Computed values

| formula | space group | system | method | remark | result |
|---|---|---|---|---|---|
| a-InGaZnO (In:Ga:Zn = 3:1:1) | - | O atom (bonded to 3 In and 1 Zn; 3.61 Å from the defect) at interstitial H (charge -1; as a hydroxyl; nearest metals Zn at 2.4 Å, In at 2.6 Å, Ga at 2.6 Å, In at 2.7 Å and In at 2.9 Å) | r2SCAN meta-GGA | not checked against measurements; a learned potential made the glass; metals trap two of the electrons, and in HSE06 such forms are almost never as stable as charge +1; includes a lasting rearrangement of the glass; without the cell's charged background, about 0.2 eV higher per unit of positive charge; with the core hole its sign may differ | initial-state O 1s binding-energy shift (relative to its element's mean in the defect-free film) 0.30 eV; initial-state O 1s binding-energy shift (relative to the same atom without the defect) 0.14 eV |
| α-cristobalite SiO2(101) with 4.9 Q3 silanols per nm² | - | etch step (*O)3Si(OH) + HF(g) + NH3(g) → (*O)2SiF(OH) + *OH + NH3(g) (HF breaking the Si-O back bond, with NH3 as the proton's relay), 1.63 nm² surface cell | HSE06-D3(BJ)//r2SCAN+rVV10 | r2SCAN+rVV10 missed its lab check on barriers; a barrierless path may exist; a higher saddle may lie on the way; the saddle covers only a later part of the step | transition-state energy (relative to the separated reactants) -0.53 eV |
| amorphous InZnO_x (In/Zn = 1/2) | - | In atom (bonded to 5 O; 2.90 Å from the defect) at an O vacancy with one H 2.9 Å away (charge -1; as H on metal; the missing O was bonded to 1 In and 3 Zn; the metals nearest to the vacant site are Zn at 1.5 Å, Zn at 1.6 Å, Zn at 1.9 Å, In at 2.7 Å and In at 2.9 Å) | r2SCAN meta-GGA | such values missed their lab check, which had only other elements; a learned potential made the glass; metals trap two of the electrons, and in HSE06 such forms are almost never as stable as charge +1 | quadrupole coupling C_Q of ¹¹⁵In 178 MHz; field-gradient asymmetry η 0.28 |
| Cl at the coincidence interface between Ru(0001) and β-Si3N4(0001) | - | one solute per 1.58 nm² of interface, lattice-matched at 25:3 surface cells with a 30° twist, mismatch strain of 2.6% and 2.6% taken up by Si3N4 | DFT (PBEsol) | the same calculation in r2SCAN missed its lab check; an idealized interface, with no sites tried inside the Si3N4; the fracture surfaces are metastable | Rice-Wang change in the work of separation per solute atom (negative if embrittling) (solute on the Ru fracture surface) -2.73 eV |
| ordered Hf0.5Zr0.5O2 | Pc, monoclinic | Ta_Hf–V_O complex, -3 charge state, polar o-phase, Hf and Zr ordered on alternate (001) planes, O site with O–Zr = 2.04–2.16 Å (×2) and O–Hf = 2.13 Å (×1) | r2SCAN meta-GGA | such values missed their lab check | initial-state O 1s binding-energy shift from the perfect crystal (one atom 2.2 Å from the defect's centre) -0.26 eV; initial-state O 1s binding-energy shift from the perfect crystal (one atom 2.4 Å from the defect's centre, the 3rd highest in value of 3 sorts there) -0.33 eV; initial-state O 1s binding-energy shift from the perfect crystal (one atom 2.4 Å from the defect's centre, the 2nd highest in value of 3 sorts there) -0.20 eV; initial-state O 1s binding-energy shift from the perfect crystal (one atom 2.4 Å from the defect's centre, the highest in value of 3 sorts there) 0.04 eV; initial-state O 1s binding-energy shift from the perfect crystal (one atom 2.5 Å from the defect's centre) -0.43 eV; initial-state O 1s binding-energy shift from the perfect crystal (one atom 3.2 Å from the defect's centre, the lower in value of 2 sorts there) -0.41 eV |
| hydroxylated (111) surface of bixbyite-type In2O3 with a bridging OH coverage of 3.4 nm⁻² | - | Ga atom (in C4H10Ga; bonded to 2 C, and to 2 O of the surface) of the adsorbed product of the step O-H* + GaEt3 → O-GaEt2* + C2H6, surface coverage 0.56 nm⁻² | r2SCAN on r2SCAN+rVV10 geometries | the product may have lower forms | Bader charge of Ga (ground state) 1.46 e; Bader charge of Ga (with the core hole, counting its charge) 1.76 e; adsorbate's gain of Bader electrons with the core hole (which overstates the charge transfer) 0.26 |
| heterobilayer of ZrSSe over HfSe2, stacked AbC CaB, with atomic planes S, Zr, Se from the bottom up in the upper layer | - | sites labeled bottom to top, uppercase for anions and lowercase for cations, strained to the same lattice parameter | rev-vdW-DF2 | not checked against measurements; sensitive to the choice of valence shells | energy relative to AbC AbC stacking 81.07 meV per unit cell; interlayer spacing between the facing atomic planes 3.534 Å |
| (Ga + Mo)-doped rutile TiO2 (16-f.u. cell, Ti sites substituted with 2 Ga and 1 Mo) | - | most stable ordering identified (Cm), optimized at zero stress | r2SCAN+rVV10 | not checked against measurements | effective coordination number of Ga 6; largest displacement of Ga from its ideal site 0.04 Å; mean bond length of Mo 1.900 Å; shortest bond of Mo 1.850 Å; effective coordination number of Mo 5.7; largest displacement of Mo from its ideal site 0.11 Å |
| bare Ge(111), with adatoms and rest atoms (2×2) | - | etch step CF3I(g) → CF3 (on 1 Ge) + I (on 1 Ge) (CF3I breaking its C-I bond), 1.66 nm² surface cell | HSE06-D3(BJ)//r2SCAN+rVV10 | not checked against measurements | activation barrier (from the adsorbed state) 0.63 eV; transition-state energy (relative to the separated reactants) 0.13 eV; reverse barrier 2.40 eV |
| gas-phase ligand exchange via proton transfer WF6 + CH3C(O)OH → W(CH3C(O)O)F5 + HF | - | - | ωB97X-D3(BJ) | - | W-F distance (reacting bond in the first reactant) 1.84 Å; W-F Mayer bond order (reacting bond in the first reactant) 1.09; Hirshfeld charge on the W in the first reactant 0.99 e; H-O distance (reacting bond in the second reactant) 0.97 Å; H-O Mayer bond order (reacting bond in the second reactant) 0.95 |
| amorphous InZnO_x (In/Zn = 5/1) | - | O atom (bonded to 2 In and 2 Zn; to 1 In and 2 Zn without the defect; 3.58 Å from the defect) at interstitial H (charge -1; as H on metal; nearest metals In at 1.9 Å, In at 1.9 Å, In at 3.2 Å, In at 3.2 Å and In at 3.5 Å) | r2SCAN meta-GGA | such values missed their lab check; a learned potential made the glass; usually not the lowest form at this charge; includes a lasting rearrangement of the glass; the sign means little, as η is near 1 | quadrupole coupling C_Q of ¹⁷O 3.00 MHz; field-gradient asymmetry η 0.99 |
| α-Al2O3(0001), hydroxylated, 15.3 bridging OH groups/nm² | - | reaction O-H* + Mn(iPr-amd)2 → O-Mn(iPr-amd)* + HiPr-amd (first ligand exchange; iPr-amd = N,N'-diisopropylacetamidinato), 1.37 nm² surface cell | transition-state theory on rev-vdW-DF2//r2SCAN+rVV10 | r2SCAN+rVV10 missed its lab check on barriers; crowded by its periodic images; the products lie above the transition state | log10 of the rate constant of crossing the barrier in s⁻¹ (from the adsorbed state, 100 °C) 10.4; log10 of the rate constant of crossing the barrier in s⁻¹ (from the adsorbed state, 200 °C) 10.9; log10 of the rate constant of crossing the barrier in s⁻¹ (from the adsorbed state, 300 °C) 11.3; log10 of the rate constant of crossing the barrier in s⁻¹ (from the adsorbed state, 400 °C) 11.5 |
| Br-doped 2H-WSe2 (P63/mmc, 6.25% of Se sites substituted, 2.0×10²¹ cm⁻³) | - | periodically doped bulk layered solid, neutral dopants, cell held at the pristine r2SCAN+rVV10 size and shape, no spin-orbit interaction | TASK on r2SCAN+rVV10 geometries | not checked against measurements | shift of the valence band edge on doping (aligned at the host's cores) -0.070 eV; spectral weight kept by the valence band edge 97 %; share of the valence band edge on Br 0.4 %; shift of the conduction band edge on doping (aligned at the host's cores) -0.211 eV; spectral weight kept by the conduction band edge 83 %; share of the conduction band edge on Br 3.3 % |
| reaction H2O* + O* → 2 OH* on Al/Rh-terminated RhAl(110) precovered with 8.9 O per nm² | - | surface cell area 1.01 nm² | rev-vdW-DF2 | the surface itself rearranges; the layer rearranges into a higher form than its reference, and a lower one may exist; may include a further rebuilding of the surface | O-H distance in the transition state (breaking bond) 1.25 Å; H-O distance in the transition state (forming bond) 1.24 Å; magnitude of the transition state's imaginary frequency (rigid slab) 732 cm-1; net Bader charge on the adsorbate in the transition state -1.60 e; zero-point correction to the forward barrier -0.15 eV |
| Zn adatom on free-standing 1L 1H-WSe2 with a V_W + 3V_Se defect complex of adjacent sites, cut from the upper face | - | as adsorbed, incident from above | r2SCAN+rVV10 | - | Bader charge of Zn 0.41 e; Hirshfeld moment of Zn 0.00 μB; net spin moment 0.0 μB; shortest Zn-Se distance 2.46 Å; shortest Zn-W distance 2.71 Å |
| a 5-atom Mn cluster on a free monolayer of MoS2, with one top S in 16 missing | - | unreacted with the surface | DFT (PBEsol) | the same calculation in r2SCAN+rVV10 missed its lab check; rests on an intact structure that is metastable against reacting with the surface; the flat form isn't level | energy of the heaped or upright form less the flat-lying form -1.32 eV |